Computed values

crystal & symmetry & system & method & K0 [GPa] & experimental value \\
\hline
C3 Ge1 Si2 & P3m1 & on the lattice of PbSi2C3 & PBEsol & 104 & - \\
Ag1 Mo3 & Pm-3m & - & PBEsol & 244 & - \\
Al1 Ga1 O6 Sc2 & R3 & on the lattice of In2GaAlO6 & PBEsol & 161 & - \\
PbCdSeTe & R3m & - & LDA & 59 & - \\
C1 Ca3 Se1 & Pm-3m & - & LDA & 53 & - \\
In3NPAs & P3m1 & - & PET-OMAD-S (machine-learned potential) & 71 & - \\
hexagonal-diamond Ge & - & - & PBEsol & 66 & Ge (Fd-3m): bulk modulus = 77.2 GPa \\
Gd1 La1 O3 & P3m1 & - & SevenNet-0 (machine-learned potential) & 117 & - \\
Pt2AgCu3 & Pm & - & EAM (force field) & 143 & - \\
wurtzite BeS & - & - & PBE & 93 & BeS (F-43m): bulk modulus = 105 GPa \\
FeNi2 & I4/mmm & - & EAM (force field) & 278 & - \\
Ir1 Ni2 Pd1 Si4 & Pm & - & PET-OMat-S (machine-learned potential) & 170 & - \\